| compound | symmetry | case | functional | remark | result |
|---|---|---|---|---|---|
| P21/c Hf0.5Zr0.5O2 with 3.12% of the cations replaced by Ga and 3.12% by Ta | - | no applied stress, one SQS realization with cell contents Hf15Zr15GaTaO64 | r2SCAN+rVV10 | - | mean Bader charge of Ga 2.02 e; mean Bader charge of Hf 2.72 e; mean Bader charge of Zr 2.68 e; mean Bader charge of Ta 3.04 e; mean Bader charge of O -1.35 e |
| perovskite superlattice with SrTiO3 and SrHfO3 layered parallel to the (111) plane | - | alternating 1 and 1 cation layers, zero-stress cell, space group P21/c, pseudocubic axes a ≤ b ≤ c, single domain, 0 K, constant strain | DFT (LDA) | the same calculation in r2SCAN+rVV10 missed its lab check; omits the quantum motion that keeps real SrTiO3 non-polar | permittivity between fields of ±1 MV/cm (normal to the layers) 47.6; polarization induced by 1 MV/cm (normal to the layers) 4.13 μC/cm²; energy density stored at 1 MV/cm (normal to the layers) 2.06 J/cm³ |
| InGaZnO4 (IGZO) | No. 10 | V_Zn-Ga_Zn associate, row-ordered Ga/Zn, charge state 0, S = 1/2, approximate Cs symmetry | r2SCAN on HSE06 geometries | this charge is never the stable one | net spin on all the Ga atoms -0.01 electrons; net spin on all the In atoms -0.02 electrons; net spin on all the O atoms 1.01 electrons; net spin on all the Zn atoms 0.01 electrons |
| CH3 overlayer on RhAl(110) with both Al and Rh exposed | - | surface cell area 1.01 nm² | optB88-vdW//rev-vdW-DF2 | not checked against measurements | mean adsorption energy per adsorbate (negative if bound) (1.0 per nm²) -1.83 eV; mean adsorption energy per adsorbate (negative if bound) (3.0 per nm²) -1.82 eV; mean adsorption energy per adsorbate (negative if bound) (4.9 per nm²) -1.81 eV; mean adsorption energy per adsorbate (negative if bound) (5.9 per nm²) -1.81 eV; mean adsorption energy per adsorbate (negative if bound) (7.9 per nm²) -1.76 eV; mean adsorption energy per adsorbate (negative if bound) (8.9 per nm²) -1.65 eV |
| hydroxylated monoclinic HfO2(-111), with 2.3 terminal OH and 2.3 bridging OH per nm² | - | reaction O-H* + HfI4 → O-HfI3* + HI (first ligand exchange), 1.31 nm² cell | ωB97M-V//r2SCAN+rVV10 | not checked against measurements; other bonds change too | adsorption energy before reaction (negative if bound) -3.28 eV |
| the reaction 4 RhAl(s) + RhH(PF3)4(g) → 4 AlF3(s) + 2 Rh2P(s) + RhP2(s) + 1/2 H2(g) | - | - | RPBE//rev-vdW-DF2 | this method missed its lab check, putting depositions too far uphill | electronic reaction energy -13.22 eV; reaction free energy with each gas at 1 bar (200 °C) -11.72 eV; reaction free energy with each gas at 1 bar (300 °C) -11.40 eV; reaction free energy with each gas at 1 bar (400 °C) -11.10 eV |
| adsorbate-free Mo(110) | - | surface Mo atom (bonded to 10 Mo, and to F and C of the adsorbate; level with the adsorbate-free surface's top heavy atom) beside intact adsorbed hexafluorobutadiene, adsorbed at an areal density of 0.89/nm² | r2SCAN ΔSCF on r2SCAN+rVV10 geometries | its lab check passed, but had no case like this; at best metastable, as a reacted form is lower | core-level Mo 3d5/2 binding energy (from the Fermi level, calibrated to one measured line) 227.83 eV; core-level Mo 3d5/2 binding-energy shift (relative to the substrate's own line) -0.07 eV; initial-state part of the Mo 3d5/2 shift (relative to the substrate's own line) 0.10 eV; final-state (screening) part of the Mo 3d5/2 shift (relative to the substrate's own line) -0.17 eV |
| CH3C(O)CHCHCHCH/Ru(0001) | - | - | optB88-vdW//rev-vdW-DF2 | the same calculation in rev-vdW-DF2 missed its lab check | formation energy (against CH4(g), H2O(g) and H2(g)) 4.38 eV |
| gaseous SeH(NCO) | - | name: hydrido(isocyanato)selenium | ωB97X-D3(BJ) | - | Se-H distance 1.463 Å; Se-N distance 1.836 Å; H-Se-N angle 93 degrees |
| polar orthorhombic HfO2 (space group Pca2_1) with 3.12% of the cations replaced by Lu and 3.12% by Nb | - | cell and ions relaxed to zero stress, single Hf30LuNbO64 SQS cell, single-domain state, 1 along the long axis, 3 along P measured from the fluorite phase | r2SCAN+rVV10 | not checked against measurements | piezoelectric constant e33 -1.40 C/m²; piezoelectric constant e31 -1.67 C/m²; piezoelectric constant e32 -1.48 C/m²; piezoelectric constant e15 -0.24 C/m²; piezoelectric constant e24 0.66 C/m² |
| MgCl2(10-14) | - | reaction Mg(CH3)* + Cl* → Mg vacancy + MgCl(CH3)(g) at a top Mg atom (originally bonded to 5 Cl), 1.56 nm² surface cell | RPBE//r2SCAN+rVV10 | not checked against measurements | desorption energy of the etch product 1.38 eV |
| the gas-phase dissociative electron attachment e⁻ + Hguan → (CH3)2CHNHC(N(CH3)2)NC(CH3)2 + H⁻ | - | parent molecule: N,N'-diisopropyl-N'',N''-dimethylguanidine | PBE0-D3(BJ)//ωB97X-D3(BJ) | not checked against measurements | thermochemical threshold energy at 0 K 2.94 eV |
| adlayer of SiH on the Si termination of NbSi2(10-12) | - | surface cell area 1.53 nm² | optB88-vdW//rev-vdW-DF2 | not checked against measurements; the surface itself rearranges; at best metastable in rev-vdW-DF2 | mean formation energy per adsorbate (15.0 per nm², against SiH4(g) and H2(g)) 0.06 eV |
| boron-doped wurtzite Al0.75Sc0.25N (8.33% of cation sites) | - | (0001) thin film, -2% epitaxial strain, one Al32Sc12B4N48 SQS supercell, lowest unconstrained path found for ferroelectric switching of 48 f.u. | HSE06 on r2SCAN+rVV10 geometries | - | calculated band gap (at the transition state) 4.17 eV |
| Nb-doped InGaZnO4 (R3m, 25% of Zn sites substituted, 3.1×10²¹ cm⁻³) | - | layered Ga/Zn ordering, periodically repeated neutral impurities, r2SCAN lattice of the pure host crystal, spin-orbit coupling not included | HSE06 on r2SCAN geometries | not checked against measurements | dopant scattering potential for electrons (rms matrix element times cell volume, between states 1.12 Å⁻¹ apart and 2.69 eV from the band edge) 22 eV Å³ |
| dissociative electron capture by Si(NiPr2) in the gas phase to form Si⁻ and NiPr2 | - | - | r2SCAN-D4//ωB97X-D3(BJ) | not checked against measurements | thermochemical threshold energy at 0 K 2.21 eV |
| am-Ga2O3 | - | O atom (bonded to 3 Ga; 2.49 Å from the defect) at interstitial H (charge -1; as H on metal; nearest metals Ga at 1.6 Å, Ga at 2.1 Å, Ga at 2.8 Å, Ga at 2.8 Å and Ga at 3.5 Å) | DFT-r2SCAN | not checked against measurements; a learned potential made the glass; usually not the lowest form at this charge; without the cell's charged background, about 0.2 eV higher per unit of positive charge; with the core hole its sign may differ | initial-state O 1s binding-energy shift (relative to its element's mean in the defect-free film) -0.31 eV; initial-state O 1s binding-energy shift (relative to the same atom without the defect) -0.26 eV |
| the reaction N2H4* → 2 NH2* on Ir(111) precovered with 1.2 (MeCp) per nm² | - | 1.61 nm² cell | harmonic transition-state theory on r2SCAN+rVV10//rev-vdW-DF2 | the same calculation in rev-vdW-DF2 missed its lab check on clean surfaces' barriers; any barrier to entering the layer is left out | log10 of the reaction probability per collision from the gas (300 °C, if the layer doesn't block it) 0.0 |
| CH3C(CH3)NH adsorbed on W(110) | - | - | r2SCAN+rVV10//rev-vdW-DF2 | the same calculation in rev-vdW-DF2 missed its lab check on binding energies | harmonic free energy of adsorption at 10 Pa (200 °C) -1.15 eV; harmonic free energy of adsorption at 10 Pa (300 °C) -0.85 eV; harmonic free energy of adsorption at 10 Pa (400 °C) -0.57 eV |
| YTe3 | Cmcm | r2SCAN structure, axes a < c < b | LAK + Boltzmann transport with a constant relaxation time | the same calculation in r2SCAN missed its lab check on Hall coefficients for a constant mean free path; without dispersion, so weakly bound layers or chains may lie too far apart; so anisotropic that a polycrystal's value can lie far from the mean; numerically unsure, as it hardly conducts in one direction | ordinary weak-field Hall coefficient at 295 K (negative if electron-like) (field along a) -7.02 ×10⁻¹⁰ m³/C; ordinary weak-field Hall coefficient at 295 K (negative if electron-like) (field along b) 0.653 ×10⁻¹⁰ m³/C; ordinary weak-field Hall coefficient at 295 K (negative if electron-like) (field along c) -9.33 ×10⁻¹⁰ m³/C; ordinary weak-field Hall coefficient at 295 K (negative if electron-like) (averaged over directions) -5.23 ×10⁻¹⁰ m³/C |
| gaseous TaF5(SMe2)⁺ | - | doublet, in loosely held pieces, cation of: (dimethyl sulfide)pentafluorotantalum | ωB97X-D3(BJ) | - | zero-point energy 2.378 eV |
| reaction Ti(CH3NCH2)(N(CH3)2)2(Cp)* → Ti(N(CH3)2)2(Cp)* + CH3NCH2* on Al-terminated Al3Ti(110) | - | - | harmonic transition-state theory on rev-vdW-DF2 | this method missed its lab check on barriers | log10 of the forward rate constant in s⁻¹ (200 °C) 6.6; log10 of the forward rate constant in s⁻¹ (300 °C) 7.6; log10 of the forward rate constant in s⁻¹ (400 °C) 8.3; log10 of the backward rate constant in s⁻¹ (300 °C, per site at unit coverages) -1.6 |
| the gas-phase reaction SbMe2(SH) → SbMe2 + SH | - | - | a collision-limit estimate on r2SCAN-D4//PBE0-D3(BJ) | not checked against measurements | log10 of an upper bound on the high-pressure rate constant in s⁻¹ (200 °C) -11.8; log10 of an upper bound on the high-pressure rate constant in s⁻¹ (300 °C) -6.7; log10 of an upper bound on the high-pressure rate constant in s⁻¹ (400 °C) -3.2 |
| bare Rh(111) | - | surface Rh atom (bonded to 9 Rh, and to N and Hf of the adsorbate; 0.2 Å above the adsorbate-free surface's top heavy atom; one of 2 alike) beside the adsorbed product of the step Hf(NMe2)4 → Hf(NMe2)3* + NMe2*, coverage 1.01 per nm² | PBEsol ΔSCF on r2SCAN+rVV10 geometries | its lab check passed, but had no case like this; the product may have lower forms | core-level Rh 3d5/2 binding energy (from the Fermi level, calibrated to one measured line) 307.11 eV; core-level Rh 3d5/2 binding-energy shift (relative to the substrate's own line) -0.11 eV |
| the reaction SiH* → H* + Si* on Ni/Si-terminated NiSi(111) | - | - | harmonic transition-state theory on r2SCAN+rVV10//rev-vdW-DF2 | the same calculation in rev-vdW-DF2 missed its lab check on barriers | log10 of the forward rate constant in s⁻¹ (200 °C) 7.5; log10 of the forward rate constant in s⁻¹ (300 °C) 8.5; log10 of the forward rate constant in s⁻¹ (400 °C) 9.2; log10 of the backward rate constant in s⁻¹ (300 °C, per site at unit coverages) 5.6 |
| solid Zn(C9H16NO2)2 (C9H16NO2 has SMILES COCCCN=C(C)C=C(C)[O-]) | - | molecular crystal, sp. gr. P2/c, Z(primitive) = 2 | PBE0-D4//rev-vdW-DF2 | the same calculation in rev-vdW-DF2 missed its lab check on differences between like compounds; melting and decomposition are ignored; this method overstates metal-organics' vapor pressures, on average over tenfold; a very soft mode may overstate the entropy and pressure | log10 of the vapor pressure in Pa (25 °C) -2.1; log10 of the vapor pressure in Pa (125 °C) 3.9; log10 of the vapor pressure in Pa (175 °C) 5.9; log10 of the vapor pressure in Pa (225 °C) 7.5; sublimation temperature at a vapor pressure of 1 Torr 362 K |
| the gas-phase dissociative ionization e⁻ + GeBr2I → GeBr2 + I⁺ + 2 e⁻ | - | - | ωB97M-V//ωB97X-D3(BJ) | not checked against measurements | thermochemical threshold energy at 0 K 11.09 eV |
| calcium-doped Hf0.5Zr0.5O2, antipolar orthorhombic phase (Pbca), 3.12% of cation sites doped, 1.56% of oxygen sites vacant as compensation | - | in-plane lattice fixed to the polar phase's (001) plane at +3% biaxial strain, most stable orientation of this phase, one Zr16Hf15CaO63 special quasirandom structure | r2SCAN+rVV10 | not checked against measurements | calculated band gap (counting any defect levels) 4.36 eV |
| α-PbO2 phase of TiO2 with 1 Sc substituting for Ti and 1 Cl for O per 8-formula-unit cell | - | space group P1, fully optimized lattice, most stable atomic arrangement found | r2SCAN+rVV10 | not checked against measurements; the α-PbO2-type cell's phonons weren't tested | mean bond length of Sc 2.118 Å; effective coordination number of Sc 5.7; mean bond length of Ti 1.918 Å; effective coordination number of Ti 4.9 |
| atomic O adsorbed on Si-terminated C54-TiSi2(111) | - | - | rev-vdW-DF2 | - | net Bader charge on the adsorbate -1.41 e; work function change on adsorption (one adsorbate per 1.36 nm²) 0.07 eV; highest harmonic wavenumber of the adsorbate 664 cm-1 |
| amorphous Al2O3 with 7.2 OH per nm² | - | H2 adsorbed on a full inhibitor layer of (diethylamino)trimethylsilane (bound by SiMe3(NEt2) + H* → SiC3H9* + C4H11N; 2.7 per nm²), 1.11 nm² cell, gas at 10 Pa | transition-state theory on ωB97M-V//r2SCAN+rVV10 | r2SCAN+rVV10 missed its lab check on layers' densities and losses; one patch of a glass that a learned potential made; the slab has a lower form | log10 of the equilibrium fractional coverage by the intact molecule, ignoring reactions (250 °C) -7.8 |
| organosilica glass (SiCOH) with equimolar CH3 and Si (model composition Si22C22O33H66) | - | reaction Si-O + H2 → Si-H + H-O of one molecule with one Si-O bond, at the transition state for one 1.64 Å bond selected for low TS energy, attacked Si coordinated to 2 O and 2 C, leaving O to 2 Si at 137° to that bond | r2SCAN+rVV10 | the glass is a bond-switching model | Bader charge of the attacked Si 2.95 e; Bader charge of the leaving O -1.56 e; Bader charge of the molecule's attacking H -0.62 e; Bader charge of the transferred H 0.60 e |